r2SCAN+rVV10 gives the reaction Ga(CH3)3(g) → Ga(CH3)2* + CH3* (dissociative adsorption; Ga(CH3)2 goes to the P atom and CH3 to the In atom) at the two atoms of one dimer (bare In and bare P) on clean InP(001)-(2×4) in the mixed-dimer model (2.77 nm² surface cell) a zero-point vibrational contribution to ΔE$_{ads}$ in the pre-reaction state of 0.02 eV and a ZPE(product) − ZPE(separated reactants) of 0.03 eV. r2SCAN+rVV10 gives acetic acid adsorbed on fluorinated anatase TiO2(101), with 5.2 terminal F and 5.2 bridging F per nm² (molecular adsorption, coverage 0.86 nm⁻²) a shortest bond length between an O atom of the adsorbate and an Ti atom of the surface of 2.14 Å, a shortest O-H···F hydrogen bond length, from adsorbate H to acceptor F of 1.67 Å, a largest-magnitude change in C-O bond length on adsorption (signed) of -0.049 Å, a largest-magnitude change in O-H bond length on adsorption (signed) of 0.016 Å and a largest change in C–C bond distance upon adsorption of -0.015 Å. HSE06 (partly with r2SCAN force constants) + T-matrix and Boltzmann transport gives Sc incorporated on the Al sublattice in alpha-Al$_{2}$O$_{3}$ in R-3c (neutral defects, 1 × 10²⁰ cm⁻³, directionally averaged) (remark: the same calculation in r2SCAN missed its lab check) a lattice thermal conductivity κ$_{L}$ at 300 K in the mass-only approximation for defect scattering of 36.0 W/m·K and a κ$_{L}$ (300 K, defect IFC perturbation only) of 34.4 W/m·K. r²SCAN gives an O atom (bonded to 4 In; to 3 In without the defect; 2.67 Å from the defect) at an O vacancy holding two H (charge 0; as two H on metals; the missing O was bonded to 4 In; nearest metals In at 2.1 Å, In at 2.2 Å, In at 2.3 Å, In at 2.3 Å and In at 3.4 Å) in a-InGaZnO (In:Ga:Zn = 10:1:1) (remark: such values missed their lab check; a learned potential made the glass) a ¹⁷O QCC (C_Q) of 2.74 MHz and an electric field gradient asymmetry parameter of 0.60. r2SCAN+rVV10 gives the reaction Ga* + 3 F* + Hhfac(g) → Ga vacancy + GaF2(hfac)(g) + HF(g) at a top Ga atom (originally bonded to 5 F) on fivefold site of GaF$_{3}$(01-12) (2.01 nm² surface cell) (remark: this method missed its lab check on which materials etch) an overall reaction energy per atom removed of 3.90 eV. HSE predicts that an O vacancy near the interface of orthorhombic Hf0.5Zr0.5O2(100) on amorphous SiO2 (1.8 Å into the orthorhombic Hf0.5Zr0.5O2 from interface 2, at a site bonded to 1 Hf + 2 Zr) (remark: one site in one model; this method missed its lab check) has an a$_{iso}$ (91Zr, atom with the most spin, q = +1) of -100.2 MHz. B3LYP-D4/C-PCM predicts that the intermediate in the aqueous cleavage of the Si-N bond of Si(NHSiH3)(OSiH3)(OH)-NHSiH3 (a cluster model of silicon oxynitride) by H3PO4 (3 further explicit waters, etchant at 1 mol/L, associative path; at this point: adduct) has a Si–N distance to the leaving group of 2.010 Å. rev-vdW-DF2 predicts that a 5-layer stack of MoS2 in AbA BcB CaC AcA CaC stacking (sites labeled bottom to top, uppercase for anions and lowercase for cations) (remark: not checked against measurements) has a separation of the closest atomic planes of layers 1 and 2 (numbered bottom to top) of 3.017 Å, a separation of the closest atomic planes of layers 2 and 3 (numbered bottom to top) of 3.016 Å, a separation of the closest atomic planes of layers 3 and 4 (numbered bottom to top) of 3.040 Å and a separation of the closest atomic planes of layers 4 and 5 (numbered bottom to top) of 3.041 Å. r2SCAN-D4//PBE0-D3(BJ) gives the gas-phase reaction Sn(OMe)4 + NH3 → Sn(NH2)(OMe)3 + MeOH (remark: not checked against measurements; the saddle lies below the separated products; the reactants first form a complex; the barrier from the reactants' complex may be much higher) a Δ‡H (one step, 298 K, from separated reactants) of -13.4 kJ mol⁻¹. r2SCAN + T-matrix and Boltzmann transport predicts that a Si substitutional in Ge (with 1 × 10²⁰ cm⁻³ of charge-neutral defects) (remark: this method missed its lab check) has a 200 K lattice thermal conductivity of 80.9 W/m·K, a 400 K lattice thermal conductivity of 40.0 W/m·K and a 600 K lattice thermal conductivity of 26.2 W/m·K. harmonic transition-state theory on RPBE//rev-vdW-DF2 gives AlH(CH$_{3}$)Cl(a) → AlH(CH$_{3}$)(a) + Cl(a) on the Al-terminated (110) face of Al$_{3}$Ti a log10 of the forward rate constant in s⁻¹ at 200 °C of 10.7, a log10 of the forward rate constant in s⁻¹ at 300 °C of 11.1, a log10 of the forward rate constant in s⁻¹ at 400 °C of 11.4, a log10 of the reverse reaction rate per site in s⁻¹ at unit coverages and 300 °C of 12.0 and a log10 of the reactive sticking coefficient at 300 °C of 0.0. GGA-PBEsol predicts that hcp Os (22-43)[1-100] symmetric tilt grain boundary (remark: the same calculation in r2SCAN missed its lab check) has a grain boundary energy per unit area of 2.785 J/m^2. r²SCAN gives an O atom (bonded to 4 In; to 3 In without the defect; 2.59 Å from the defect) at interstitial H (charge -1; as H on metal; nearest metals In at 1.8 Å, In at 2.0 Å, Ga at 2.8 Å, In at 3.1 Å and Zn at 3.2 Å) in a-InGaZnO (In:Ga:Zn = 2:2:1) (remark: such values missed their lab check; a learned potential made the glass; usually not the lowest form at this charge) a ¹⁷O QCC (C_Q) of 2.16 MHz and an electric field gradient asymmetry parameter of 0.61. PBEsol on HSE06 geometries gives a N vacancy in β-Si$_{3}$N$_{4}$ (charge -2, spin 1/2, on the N site with 3 Si at a mean 1.74 Å, about Cs symmetry, nucleus: N with 3 Si at 1.71 to 1.82 Å, 3.79 Å from the atom with the most spin, mean of 2 alike) an a$_{iso}$(¹⁴N) of 37.1 MHz, a ¹⁴N anisotropic hyperfine constant b (A∥ = a + 2b) of 1.58 MHz, a ¹⁴N nuclear quadrupole coupling constant of -2.07 MHz and a net spin within the atom's Voronoi cell of 0.053 electrons. CCSD(T)//ωB97X-D3(BJ) gives the gas-phase dissociation Rh(OMe) → Rh + OCH3 (remark: not checked against measurements; a ground state's spin is unsure; an atom's spin-orbit lowering may be too small) a dissociation energy at 0 K of 2.55 eV. DD-r2SCAN predicts that a vacancy of C next to a vacancy of Si in 4H-SiC in P63mc (on the hexagonal site of C and the quasi-cubic site of Si, net spin 0 μB at charge -2 and 1 μB at charge -3) has a (−2/−3) thermodynamic transition level above the valence band edge of 3.16 eV and a (−2/−3) thermodynamic transition level below the conduction band edge of 0.34 eV. PBE0-D3(BJ)//ωB97X-D3(BJ) predicts that gaseous CoI (name: cobalt monoiodide) (remark: not checked against measurements) has a vertical IP of 8.17 eV. rev-vdW-DF2 gives gaseous Sn(C5H10NO2)4 (C5H10NO2 has SMILES CCN(CC)C(=O)[O-]) (from the crystal with space group C2/c, 2 formula units per primitive cell) a dipole moment of 0.02 D and a d$_{avg}$(Sn–O) of 2.216 Å. detailed balance with unit sticking on RPBE//rev-vdW-DF2 gives NH$_{3}$ on Si-terminated RhSi(011) (MnP prototype, axes b < a < c) (remark: the same calculation in rev-vdW-DF2 missed its lab check on binding energies) a log10 of the rate constant for desorption in s⁻¹ at 200 °C of 8.7, a log10 of the rate constant for desorption in s⁻¹ at 300 °C of 9.9 and a log10 of the rate constant for desorption in s⁻¹ at 400 °C of 10.6. LAK on r2SCAN geometries predicts that a Zn atom (bonded to 3 O; 2.56 Å from the defect) at an O vacancy holding two H (charge +2; as one H on metal and a hydroxyl; the missing O was bonded to 1 Ga and 2 Zn; nearest metals Ga at 1.8 Å, Zn at 2.5 Å, Zn at 2.8 Å, In at 3.1 Å and Ga at 3.7 Å) in amorphous InGaZnO$_{4}$ with a low mass density of 4.75 g cm⁻³ (remark: such values missed their lab check; a learned potential made the glass) has a ⁶⁷Zn quadrupolar coupling constant C_Q of 54.9 MHz. RPBE//r2SCAN+rVV10 predicts that the removal of one surface atom as Ni(g) on clean Ni(111) surface after uptake of 6.4 Cl atoms/nm² (0.62 nm² surface cell) (remark: not checked against measurements; an upper bound; its electronic state is in doubt) has an E$_{removal}$ (easiest site found, any ligands from the surface) of 4.59 eV. B2GP-PLYP-D3(BJ)//ωB97X-D3(BJ) predicts that the gas-phase dissociative electron attachment e⁻ + Zr(CF3)(OMe)3 → Zr(CF3)(OMe)2⁻ (rearranged) + OCH3 (remark: not checked against measurements) has a thermochemical threshold at 0 K of 1.95 eV. r2SCAN+rVV10 gives a single Ru adatom on free-standing graphene with a divacancy whose reconstruction gives three five-membered and three seven-membered rings (at the transition state for crossing the sheet) a magnitude of z relative to the sheet midplane of 0.13 Å, a Q$_{B}$(Ru) of 0.82 e, a Hirshfeld magnetic moment of Ru of 0.00 μB, a N↑ − N↓ of 0 μB, a shortest Ru–C interatomic distance of 1.85 Å and an energy cost of deforming the sheet of 8.08 eV. r2SCAN on r2SCAN+rVV10 geometries gives a surface Ru atom (bonded to 6 Al and 4 Ru, and to C and O of the adsorbate; 0.1 Å above the adsorbate-free surface's top heavy atom; one of 3 alike) beside intact adsorbed Mo(CO)6 on bare RuAl(110) (coverage 1.00 per nm²) (remark: at best metastable, as a reacted form is lower) a Bader effective charge of ruthenium in the ground state of -1.38 e, an atoms-in-molecules (AIM) charge on Ru with the core vacancy present and its charge counted of -1.29 e and a range of initial-state Ru 3d5/2 core-level shifts among like atoms (max − min) of 0.14 eV.